First-principles data

## GaN, Zn dopant on a Ga site, charge -1, no free-carrier scattering, averaged over directions
r2SCAN + T-matrix and Boltzmann transport results
remark: this method missed its lab check on dopants that give free carriers; the defect's scattering is probably a little low
lattice thermal conductivity κL (300 K, 1e17 defects/cm³): 240 W/mK
lattice component of the thermal conductivity at 300 K with 1 × 10¹⁸ defects per cm³: 240 W/mK
lattice thermal conductivity κl (300 K, 1e19 defects/cm³): 232 W/mK
κL at 300 K with 1 × 10²⁰ defects/cm³: 188 W/mK
lattice thermal conductivity κL (300 K, 1e21 defects/cm³): 105 W/mK

## 4H-SiC in P6_3mc, Sn dopant on a C site, 4H polytype, hexagonal (h) C site, neutral, 1e20 defects/cm³, averaged over directions
HSE06 (partly with r2SCAN force constants) + T-matrix and Boltzmann transport results
remark: the same calculation in r2SCAN missed its lab check; from a small supercell, whose images affect the defect strongly
κL (300 K, defect mass perturbation only): 164 W/mK
LTC at 300 K with the defect modelled solely by changes in interatomic force constants: 284 W/mK

## wurtzite ZnO in P63mc, In on Zn's site, charge +1, no free-carrier scattering, 1e20 defects/cm³, averaged over directions
HSE06 (partly with r2SCAN force constants) + T-matrix and Boltzmann transport results
remark: the same calculation in r2SCAN missed its lab check on dopants that give free carriers; the defect's scattering is probably a little low
lattice thermal conductivity at 300 K with a boundary scattering length of 20 nm: 9.81 W/mK
lattice thermal conductivity at 300 K with a boundary scattering length of 100 nm: 18.5 W/mK
lattice thermal conductivity at 300 K with a boundary scattering length of 1000 nm: 30.1 W/mK

## β-Si3N4 in P63/m, interstitial Li, charge +1, no free-carrier scattering, 1e20 defects/cm³
r2SCAN + T-matrix and Boltzmann transport results
remark: this method missed its lab check on dopants that give free carriers; the defect's scattering is probably a little low; this method makes the pure crystal's conductivity far too high; rough, as an atom is too loosely held to be harmonic
in-plane (⊥ c) lattice thermal conductivity at 300 K: 120 W/mK
lattice contribution to the thermal conductivity in the c direction at 300 K: 278 W/mK

## m-HfO2, Sc dopant on a Hf site, charge -1, no free-carrier scattering, 1e20 defects/cm³, axes a < b < c
r2SCAN + T-matrix and Boltzmann transport results
remark: this method missed its lab check on dopants that give free carriers; the defect's scattering is probably a little low; the host's anharmonic force constants fit less well than usual
κL along a at 300 K: 12.4 W/mK
b-axis lattice thermal conductivity κ_lat at 300 K: 13.7 W/mK
phonon thermal conductivity normal to the (001) plane at 300 K: 10.5 W/mK

## zinc-blende InP in F-43m, Au on In's site, neutral, 2 unpaired electrons, 1e20 defects/cm³
HSE06 (partly with r2SCAN force constants) + T-matrix and Boltzmann transport results
remark: the same calculation in r2SCAN missed its lab check; leaves out scattering by the defect's spin or reorientation; from a small supercell, whose images affect the defect strongly
lattice thermal conductivity at 300 K with a boundary scattering length of 20 nm: 3.29 W/mK
lattice thermal conductivity at 300 K with a boundary scattering length of 100 nm: 5.93 W/mK
lattice thermal conductivity at 300 K with a boundary scattering length of 1000 nm: 8.37 W/mK

## diamond (C), Zr at a substitutional site, neutral
PBEsol (partly with r2SCAN force constants) + T-matrix and Boltzmann transport results
remark: the same calculation in r2SCAN missed its lab check; from a small supercell, whose images affect the defect strongly
lattice thermal conductivity κL (300 K, 1e17 defects/cm³): 2280 W/mK
lattice component of the thermal conductivity at 300 K with 1 × 10¹⁸ defects per cm³: 2080 W/mK
lattice thermal conductivity κl (300 K, 1e19 defects/cm³): 1330 W/mK
κL at 300 K with 1 × 10²⁰ defects/cm³: 428 W/mK

## AlN, Mo at an interstitial site, neutral, averaged over directions
PBEsol (partly with r2SCAN force constants) + T-matrix and Boltzmann transport results
remark: the same calculation in r2SCAN missed its lab check; from a small supercell, whose images affect the defect strongly
lattice thermal conductivity κL (300 K, 1e17 defects/cm³): 312 W/mK
lattice component of the thermal conductivity at 300 K with 1 × 10¹⁸ defects per cm³: 304 W/mK
lattice thermal conductivity κl (300 K, 1e19 defects/cm³): 248 W/mK
κL at 300 K with 1 × 10²⁰ defects/cm³: 111 W/mK
lattice thermal conductivity κL (300 K, 1e21 defects/cm³): 32.2 W/mK

## bixbyite In2O3 in Ia-3, Al at an interstitial site, charge +3, no free-carrier scattering
r2SCAN + T-matrix and Boltzmann transport results
remark: this method missed its lab check on dopants that give free carriers; the defect's scattering is probably a little low
lattice thermal conductivity κL (300 K, 1e17 defects/cm³): 13.4 W/mK
lattice component of the thermal conductivity at 300 K with 1 × 10¹⁸ defects per cm³: 13.3 W/mK
lattice thermal conductivity κl (300 K, 1e19 defects/cm³): 12.5 W/mK
κL at 300 K with 1 × 10²⁰ defects/cm³: 8.84 W/mK

## β-Ga2O3 in C2/m, Sc dopant on a Ga site, octahedral Ga site, neutral, 1e20 defects/cm³, averaged over directions
r2SCAN + T-matrix and Boltzmann transport results
remark: this method missed its lab check
lattice thermal conductivity at 300 K with a boundary scattering length of 20 nm: 6.00 W/mK
lattice thermal conductivity at 300 K with a boundary scattering length of 100 nm: 9.89 W/mK
lattice thermal conductivity at 300 K with a boundary scattering length of 1000 nm: 15.0 W/mK

## α-Al2O3 in R-3c, Ni dopant on an Al site, charge +1, no free-carrier scattering, 1e20 defects/cm³
PBEsol (partly with r2SCAN force constants) + T-matrix and Boltzmann transport results
remark: the same calculation in r2SCAN missed its lab check on dopants that give free carriers; the defect's scattering is probably a little low
in-plane (⊥ c) lattice thermal conductivity at 300 K: 33.0 W/mK
lattice contribution to the thermal conductivity in the c direction at 300 K: 33.6 W/mK

## MgO, Gd dopant on a Mg site, charge +1, no free-carrier scattering, 1e20 defects/cm³
PBEsol (partly with r2SCAN force constants) + T-matrix and Boltzmann transport results
remark: the same calculation in r2SCAN missed its lab check on dopants that give free carriers; the defect's scattering is probably a little low
LTC at 300 K with the defect modelled solely by changes in interatomic force constants: 43.5 W/mK

## ZnInGaO4 in R3m, O vacancy, ordered model, (1 Zn + 3 In)-coordinated O site, neutral, averaged over directions
r2SCAN + T-matrix and Boltzmann transport results
remark: this method missed its lab check; the real, disordered material conducts heat much less well; a lower structure may have been missed; this charge state may not be the stable one
lattice thermal conductivity κL (300 K, 1e17 defects/cm³): 24.7 W/mK
lattice component of the thermal conductivity at 300 K with 1 × 10¹⁸ defects per cm³: 24.5 W/mK
lattice thermal conductivity κl (300 K, 1e19 defects/cm³): 22.9 W/mK
κL at 300 K with 1 × 10²⁰ defects/cm³: 17.3 W/mK
lattice thermal conductivity κL (300 K, 1e21 defects/cm³): 9.22 W/mK

## diamond cubic Si in Fd-3m, interstitial Cu, charge +1, no free-carrier scattering, 1e20 defects/cm³
r2SCAN + T-matrix and Boltzmann transport results
remark: this method missed its lab check on dopants that give free carriers; rough, as an atom is too loosely held to be harmonic
lattice thermal conductivity at 300 K with a boundary scattering length of 20 nm: 14.5 W/mK
lattice thermal conductivity at 300 K with a boundary scattering length of 100 nm: 30.1 W/mK
lattice thermal conductivity at 300 K with a boundary scattering length of 1000 nm: 47.7 W/mK